compound, space group, case, theory, remark, result
titanium orthosilicate, -, "(010) slab, ca. 9 Å thick, in the ordered crystal's own setting, outermost O sites occupied by Se", r2SCAN meta-GGA, -, density of states within about 0.2 eV of the Fermi level 0.229 states/eV per atom; spin polarisation near the Fermi level 63.11 %; largest spin moment on one atom 0.553 μB
Ga6ZnCa2, C2/m, "(110) slab, t_film = 5.0 Å", DFT (PBEsol), doubtful, density of states within about 0.2 eV of the Fermi level 0.410 states/eV per atom
BiHfMg, P4/nmm, -, DFT (PBEsol), -, density of states within about 0.2 eV of the Fermi level 0.310 states/eV per atom; shear modulus (Hill average) 35.52 GPa; Young's modulus (Hill average) 91.04 GPa; elastic constant C11 113.3 GPa; elastic constant C12 57.48 GPa; elastic constant C13 36.84 GPa
Ru5ZrSc4, P4/mmm, -, r2SCAN meta-GGA, -, density of states within about 0.2 eV of the Fermi level 0.669 states/eV per atom
ordered Sr0.5Ca0.5Ga, Amm2, "(110) slab, t_film = 9.1 Å", r2SCAN meta-GGA, -, density of states within about 0.2 eV of the Fermi level 0.591 states/eV per atom
Ru2Mg2P, P4/mbm, -, DFT-LDA, -, density of states within about 0.2 eV of the Fermi level 0.325 states/eV per atom
AlAg2BaSe4, I222, -, r2SCAN+SOC, -, density of states within about 0.2 eV of the Fermi level 0.355 states/eV per atom
L12 YPd3, Pm-3m, "(111) surface, 7.0 Å film", r2SCAN+SOC, -, density of states within about 0.2 eV of the Fermi level 0.375 states/eV per atom
MoZr2Si6, C222, "(001) slab, t_film = 6.7 Å", HISS+SOC, -, density of states within about 0.2 eV of the Fermi level 0.343 states/eV per atom
Zn2CuTi3, P4/mmm, "(110) slab, t_film = 7.8 Å", N12, -, density of states within about 0.2 eV of the Fermi level 1.409 states/eV per atom
Ca3La4, I4/mmm, -, SOGGA, -, density of states within about 0.2 eV of the Fermi level 1.292 states/eV per atom
NiNbAs, Pnma, "(100) slab, t_film = 12.5 Å", r2SCAN meta-GGA, -, density of states within about 0.2 eV of the Fermi level 0.620 states/eV per atom
PtCa2As2, -, "(001) slab, ca. 10 Å thick, in the ordered crystal's own setting, outermost As sites occupied by Sb", DFT (PBEsol), -, density of states within about 0.2 eV of the Fermi level 0.501 states/eV per atom
Sn2SrBa2Sb4, C2/m, -, r2SCAN meta-GGA, -, density of states within about 0.2 eV of the Fermi level 0.242 states/eV per atom
Sc2As, P4/nmm, "(001) surface, 22.3 Å film", r2SCAN meta-GGA, -, density of states within about 0.2 eV of the Fermi level 0.856 states/eV per atom
Cu2Ag, I4/mmm, "(110) slab, t_film = 9.6 Å", r2SCAN meta-GGA, -, density of states within about 0.2 eV of the Fermi level 0.238 states/eV per atom
Nb3Si2, P4/mbm, "(100) surface, 6.7 Å film", r2SCAN+SOC, -, density of states within about 0.2 eV of the Fermi level 0.979 states/eV per atom
SrCuBi, R3m, "(11-20) surface, 6.9 Å film", DFT (PBEsol), -, density of states within about 0.2 eV of the Fermi level 0.293 states/eV per atom
NiPd2, I4/mmm, "(100) slab, t_film = 5.4 Å", DFT (PBEsol), -, density of states within about 0.2 eV of the Fermi level 1.597 states/eV per atom; spin polarisation near the Fermi level -62.65 %; largest spin moment on one atom 1.017 μB
In2Rh, P-62m, "(10-10) slab, t_film = 12.8 Å", HISS, -, density of states within about 0.2 eV of the Fermi level 0.361 states/eV per atom
NbNiGe, Pnma, "(010) surface, 7.5 Å film", r2SCAN+rVV10, -, density of states within about 0.2 eV of the Fermi level 0.837 states/eV per atom
CuNiLaCa, Amm2, "(110) slab, t_film = 5.7 Å", optPBE-vdW, -, density of states within about 0.2 eV of the Fermi level 0.823 states/eV per atom
V4SiSb2, I4/mcm, "(101) surface, 10.5 Å film", DFT (PBEsol), -, density of states within about 0.2 eV of the Fermi level 0.945 states/eV per atom
Cu3Ni2Ru2, R3m, -, r2SCAN meta-GGA, -, density of states within about 0.2 eV of the Fermi level 0.948 states/eV per atom